DFT results

Formula & Symmetry & Functional & net magnetization [Bohr magnetons per atom] \\
\hline
monoclinic Cu2SiS3 & Cc, #9 & HSEsol & 0.00 \\
palladium mercury selenide (Pd5HgSe) & P4/mmm, #123 & DFT-PBE & 0.00 \\
barium cadmium beryllium telluride (Ba2CdBeTe4) & I-42m, #121 & r2SCAN+rVV10 & 0.00 \\
LiCo3Rh4 intermetallic & I4/mmm, #139 & DFT-r2SCAN & 1.37 \\
sodium lithium zinc sulfide (NaLiZnS2) & P3m1, #156 & r2SCANh & 0.00 \\
Ca4Pd3 intermetallic & P6/mmm, #191 & DFT-r2SCAN & 0.00 \\
potassium strontium ruthenium oxide (KSrRuO4) & Cmcm, #63 & DFT-r2SCAN & 0.00 \\
rubidium palladium sulfide (Rb2PdS2) & Immm, #71 & optB86b-vdW & 0.00 \\
tetragonal pentatantalum trisilicide & - & DFT-r2SCAN & 0.00 \\
niobium tungsten silicide (Nb2W3Si3) & I4/m, #87 & DFT-PBE & 0.00 \\
gadolinium copper sulfide (Gd3CuS5) & Cmc21, #36 & DFT-PBE & 0.78 \\
titanium monosilicide (TiSi) & Pm-3m, #221 & DFT-PBE & 0.00 \\